formula  symmetry  case  theory  remark  result
Hf3Ge  P42/n  -  PBEsol  -  bulk modulus B0 132 GPa
Sn2Sb2Te5  P-3m1, trigonal  -  vdW-DF-cx  -  energy of exfoliation 25.7 meV/Å^2
NiIrSi  Pnma, orthorhombic  -  OFR2  -  crystallographic density Dx 12.84 g/cm^3; N(EF) 0.65 per eV per atom
AgMg2GaSe4  I-42m, tetragonal  (102) face  r2SCAN  -  surface energy γ 0.5 J m⁻²
Sc3SbTe2  Immm, orthorhombic  -  r2SCAN  100% if the elements aren't told apart  dominant facet family's share of the equilibrium crystal shape (ECS) area 67 %
LiScCr2O8  C2/m  -  r²SCAN+U  -  bulk modulus B0 44 GPa
BaSrV4N8  P-31m, trigonal  -  r2SCAN  -  bulk modulus B0 95 GPa
Sr2ZnAsP  Cmc21, orthorhombic  -  r²SCAN+rVV10  -  crystallographic density Dx 4.44 g/cm^3; ΔE vs. competing phases 0 meV atom⁻¹; cohesion energy 3.57 eV/atom
Sc2TeSe2  Immm, orthorhombic  -  derived from a search for surface states (r²SCAN)  may differ on a face or cut of like energy  semilocal Eg(surface)/Eg(bulk) 100 %
MAX-phase V2GaC  -  point defect Zn_i  r2SCAN  -  binding energy of an extra zinc atom to the host lattice -2.38 eV; insertion voltage V_ins (one Zn atom added) -1.19 V; volume change on inserting one Zn atom 13.8 Å3; net spin moment change of the simulation cell after inserting one zinc atom 0.00 μ_B
YS2  C2/m, monoclinic  -  DD-r²SCANH with spin-orbit coupling  -  calculated E_gap 3.2 eV
LaGeBO5  P31  -  HSE06  -  calculated E_gap 6.1 eV
NiSn  P63/mmc, hexagonal  -  r2SCAN  -  crystallographic density Dx 8.67 g/cm^3; cohesion energy 4.17 eV/atom; N(EF) 0.481 per eV per atom
CaYO(BO3)  Pnma  (210) surface  r2SCAN  -  surface energy γ 0.7 J m⁻²
Y2SnSe  Cmcm, orthorhombic  -  r2SCAN  -  bulk modulus B0 73 GPa
Sr2SnO4  P42/ncm, tetragonal  (001) face  r2SCAN  -  surface energy γ 0.8 J m⁻²
Sc2SeS2  Fddd  -  r2SCAN  -  crystallographic density Dx 3.46 g/cm^3; ΔE vs. competing phases 1 meV atom⁻¹; cohesion energy 5.42 eV/atom
Mg(AsF6)2  P-4m2  (001) surface  r²SCAN+rVV10  -  electron affinity (semilocal DFT) 4.48 eV; ionisation potential from a semi-local functional 10.70 eV
Pb3TiO5  P1, triclinic  -  r2SCAN  -  crystallographic density Dx 7.38 g/cm^3; ΔE vs. competing phases 136 meV atom⁻¹; cohesion energy 4.87 eV/atom
Hf3Zr2Si4  P41212, tetragonal  -  r2SCAN  -  net magnetization 0.0 μB/atom
Sr(N3)2  Fddd, orthorhombic  point defect V_N×, N-rich conditions  r2SCAN  -  E_f 0.7 eV
Sr2Ga  Pnma, orthorhombic  (101) face  r²SCAN+rVV10  -  surface energy γ 0.5 J m⁻²
Ba2Nd2Cu2Ti2O11  P4/mmm, tetragonal  -  r2SCAN  -  bulk modulus B0 147 GPa
Y2GeS  R-3m  -  r2SCAN  -  bulk modulus B0 74 GPa
BaMgNi2  Pmma, orthorhombic  (103) face  r2SCAN  perhaps lowered by a distortion  surface energy γ 0.5 J m⁻²
BaPdGe  P213  -  r2SCAN  -  formation energy from the elements -0.8 eV/atom
Pd16B3  C2/c, monoclinic  point defect F_i  r2SCAN  -  binding energy of an extra fluorine atom to the host lattice -0.15 eV; volume change on inserting one F atom 14.7 Å3; net spin moment change of the simulation cell after inserting one fluorine atom 0.00 μ_B
La16SnSi11  P-4, tetragonal  (301) face  r2SCAN  -  surface energy γ 1.0 J m⁻²
Ti4NbIn3  P4/mmm, tetragonal  (201) face  r2SCAN  -  E_vac − EF 4.5 eV
TaWB2  Amm2  (015) surface  r2SCAN  -  surface energy γ 3.2 J m⁻²
KBaPrWO6  F-43m, cubic  -  r2SCAN  -  V/N 16 A^3/atom
Y4Zn3In  Im-3m, cubic  -  r2SCAN  -  G 38 GPa; Young modulus 95 GPa